First-principles data

Mo-for-Ru substitution at the Σ5 (310)[001] symmetric tilt grain boundary in RuAl of CsCl type, 0.84 nm² per solute atom | r²SCAN (remark: not checked against measurements) | segregation energy from a substitutional site in bulk RuAl (negative if bound) (most stable site): -1.17 eV